Computed values

Task: estimate the LAK with a full core hole on r2SCAN geometries result for an O atom (neighbours Zn at 1.99 Å (which has 4 O), Zn at 2.01 Å (4 O), Zn at 2.11 Å (4 O), In at 2.18 Å (6 O)) in non-crystalline In–Ga–Zn oxide with [In]:[Ga]:[Zn] = 1:1:4 (undefected host, quenched structure no. 4, broadening width 1 eV, energies corrected to reproduce the experimental peak in ZnO) (remark: such values missed their lab check; a learned potential made the glass).
Answer: O K-edge XANES onset energy at σ = 0.25 Mb 531.88 eV, E_centroid (O K-edge XAS, 528–548 eV) 538.15 eV, O K-edge XANES peak energy (peak 1 of 3) 534.6 eV, O K-edge photoabsorption peak location (no. 2 of 3) 537.2 eV and position of the 3rd of 3 oxygen K-edge X-ray absorption peaks 544.0 eV

Task: estimate the LAK with a full core hole on r2SCAN geometries result for an O atom (neighbours Ga at 1.87 Å (which has 4 O), Zn at 2.09 Å (3 O), In at 2.09 Å (6 O); 3.26 Å from the defect) at an O vacancy (charge 0; the missing O was bonded to 2 Ga and 1 Zn; nearest metals Ga at 2.3 Å, Zn at 2.7 Å, Ga at 3.1 Å, Ga at 3.2 Å and Zn at 3.5 Å) in glassy InGaZnO4 (1 eV broadening applied, energy calibrant: measured ZnO peak) (remark: such values missed their lab check; a learned potential made the glass; includes a lasting rearrangement of the glass).
Answer: O K-edge XANES onset energy at σ = 0.25 Mb 531.56 eV, E_centroid (O K-edge XAS, 528–548 eV) 538.25 eV, O K-edge XANES peak energy (peak 1 of 2) 533.8 eV and O K-edge photoabsorption peak location (no. 2 of 2) 538.8 eV

Q: What does r2SCAN with half a core hole give for a hydroxyl's O at interstitial H (charge +1) in non-crystalline In–Ga–Zn oxide with [In]:[Ga]:[Zn] = 1:3:2 (remark: such values missed their lab check; a learned potential made the glass)?
A: The mean O K-edge absorption onset over 16 sites (cross-section threshold 0.25 Mb, 1 eV broadening, calibrated to the measured ZnO peak) is 533.80 eV, the O K-edge XANES onset energy (minimum across 16 sites, 0.25 Mb cross-section criterion, 1 eV broadening, energy scale aligned with the measured ZnO peak) is 533.06 eV, the max E_onset of the O K edge (16 sites, σ_abs = 0.25 Mb, broadening 1 eV, aligned to exp. ZnO peak) is 534.55 eV, the 1σ width of the distribution of O K-edge absorption onset energies over 16 sites is 0.50 eV, the E_centroid (O K-edge XAS, 528–548 eV, 1 eV broadening, calibrated to expt. ZnO peak, avg. of 16 sites) is 540.18 eV and the O K-edge NEXAFS centroid position over 528–548 eV, lowest among 16 sites, after broadening by 1 eV and aligning to the peak measured for ZnO is 539.73 eV.

Q: What does LAK with a full core hole on r2SCAN geometries give for an O atom (neighbours In at 2.09 Å (which has 5 O), In at 2.12 Å (5 O), In at 2.12 Å (5 O); 2.35 Å from the defect) at an O vacancy (charge 0; the missing O was bonded to 3 In and 1 Ga; nearest metals In at 1.7 Å, Ga at 1.7 Å, In at 2.6 Å, In at 2.8 Å and In at 3.5 Å) in non-crystalline In–Ga–Zn oxide with [In]:[Ga]:[Zn] = 3:1:1 (1 eV broadening applied, energy calibrant: measured ZnO peak) (remark: such values missed their lab check; a learned potential made the glass)?
A: The O K-edge XANES onset energy at σ = 0.25 Mb is 530.96 eV, the E_centroid (O K-edge XAS, 528–548 eV) is 538.40 eV, the O K-edge XANES peak energy (peak 1 of 4) is 532.3 eV, the O K-edge photoabsorption peak location (no. 2 of 4) is 537.0 eV, the position of the 3rd of 4 oxygen K-edge X-ray absorption peaks is 540.0 eV and the O K-edge XAS peak position (4th of 4 peaks) is 542.2 eV.